{"compound": "tetragonal TlAlK₂Te₄", "space_group": "I4̄2m", "method": "HSE06", "E_f [eV per atom]": -0.8}
{"compound": "rhombohedral ordered Hg₀.₇₅Zn₀.₂₅S₀.₂₅Te₀.₇₅", "space_group": "R3m", "method": "LDA", "remark": "doubtful: it includes the strain energy of another functional's geometry", "E_f [eV per atom]": -0.2}
{"compound": "La2Al2TeSe3", "space_group": "Pm", "method": "PBEsol", "E_f [eV per atom]": -1.3}
{"compound": "HgZnSe2", "space_group": "R3m", "method": "AM05", "E_f [eV per atom]": -0.4}
{"compound": "orthorhombic cadmium metatantalate", "space_group": "Imm2", "method": "r2SCAN", "E_f [eV per atom]": -2.7}
{"compound": "In2Ga4NP4As", "space_group": "P1", "method": "r2SCAN+D3(BJ)+SOC", "E_f [eV per atom]": -0.4}
{"compound": "orthorhombic MoNb₄N₅", "space_group": "Amm2", "method": "PBEsol", "E_f [eV per atom]": -1.2}
{"compound": "trigonal Zn₂CdSrSi₂", "space_group": "P3̄m1", "method": "BEEF-vdW", "E_f [eV per atom]": -0.1}
{"compound": "monoclinic trititanium tetranitride", "space_group": "C2/m", "method": "PBEsol", "E_f [eV per atom]": -1.6}
{"compound": "hexagonal ordered Mo₀.₅W₀.₅SeTe", "space_group": "P6̄m2", "method": "HSE06", "remark": "doubtful: it includes the strain energy of another functional's geometry", "E_f [eV per atom]": -0.4}
{"compound": "orthorhombic AuZnRhSc", "space_group": "Pmmm", "method": "PET-MAD-S 1.6 (machine-learned potential)", "E_f [eV per atom]": -0.7}
{"compound": "orthorhombic MoNb", "space_group": "Imma", "method": "rev-vdW-DF2", "remark": "doubtful: it includes the strain energy of another functional's geometry", "E_f [eV per atom]": -0.1}
{"compound": "Rb2Li4PSb", "space_group": "Pmm2", "method": "PBEsol", "E_f [eV per atom]": -0.5}
{"compound": "cubic ordered AlSb₀.₂₅As₀.₇₅", "space_group": "P4̄3m", "method": "revTPSS", "E_f [eV per atom]": -0.3}
{"compound": "tetragonal ZrYSb", "space_group": "P4/nmm", "method": "WC", "remark": "doubtful: it includes the strain energy of another functional's geometry", "E_f [eV per atom]": -0.9}
{"compound": "triclinic NiSr₂BaS₂O₂", "space_group": "P1", "method": "PBEsol", "E_f [eV per atom]": -1.8}
{"compound": "trigonal Mn₂TiS₆", "space_group": "P3̄m1", "method": "rVV10", "E_f [eV per atom]": -0.9}
{"compound": "orthorhombic ordered Rb₀.₇₅K₀.₂₅BrF", "space_group": "Amm2", "method": "SevenNet-0 (machine-learned potential)", "E_f [eV per atom]": -1.9}
{"compound": "trigonal Pt₂InTe₃", "space_group": "P3̄m1", "method": "PET-MAD-S 1.6 (machine-learned potential)", "E_f [eV per atom]": -0.3}
{"compound": "tetragonal NiCuHf", "space_group": "I4mm", "method": "PBEsol", "E_f [eV per atom]": -0.3}
{"compound": "triclinic ordered WSe₁.₂₅S₀.₂₅Te₀.₅", "space_group": "P1", "method": "r2SCAN+D3(BJ)", "E_f [eV per atom]": -0.5}
{"compound": "PtCuPS2", "space_group": "Cmc21", "method": "r2SCAN", "E_f [eV per atom]": -0.6}
{"compound": "tetragonal Mn₂ZrAs₂", "space_group": "I4/mmm", "method": "MS-PBEl", "remark": "doubtful: it includes the strain energy of another functional's geometry", "E_f [eV per atom]": -0.5}
{"compound": "CaMg3Te4", "space_group": "Pm-3m", "method": "PBEsol", "E_f [eV per atom]": -1.0}